Simulation summary

Compound, Symmetry, Method, D(EF) [per eV per atom]
Ti2NbIn2, C2/m, r2SCAN meta-GGA, 0.73
Sc2FePtC, P4/mmm, r2SCAN meta-GGA, 0.60
Sr5Rh2Zn5, C2/m, r2SCAN meta-GGA, 0.51
Au4SiBi, Cmcm, r2SCAN meta-GGA, 0.30
AgAuSn2, P21/m, r2SCAN meta-GGA, 0.38
NiIrZn2, P4/mmm, r2SCAN meta-GGA, 0.30
LaGe, Cmcm, r2SCAN meta-GGA, 0.55
Ca2MgAu2, C2/m, r2SCAN meta-GGA, 0.50
BaNi10P6, Cmce, r2SCAN meta-GGA, 0.51
Y3ZnAl2, P4/mmm, r2SCAN meta-GGA, 0.46
CsEuMgSe3, Cmcm, r²SCAN+rVV10, 0.41
Mg8NiGa2, C2/m, r2SCAN meta-GGA, 0.32
LaNi2SnAs, P4/nmm, r2SCAN meta-GGA, 0.69
Fe4Ni5Pt4, I4/m, r2SCAN meta-GGA, 0.48
Mg3Ru2ZnSn3, P-62m, r2SCAN meta-GGA, 0.29
SnTe5, C2/m, r²SCAN+rVV10, 0.21
Pt6InGe, P4/mmm, r2SCAN meta-GGA, 0.50
Ba2Pt3Ga, Pmm2, r2SCAN meta-GGA, 0.50
Sr6PdAu2N, P21/c, r2SCAN meta-GGA, 0.63
Sc6MgRh5, Immm, r2SCAN meta-GGA, 0.44
SrRh5Sb3, Cmcm, r2SCAN meta-GGA, 0.47
TiV5Ir2, P-4m2, r2SCAN meta-GGA, 0.57
FePd2, P-3m1, r2SCAN meta-GGA, 0.64
AcAg2Zn3, P6/mmm, r2SCAN meta-GGA, 0.50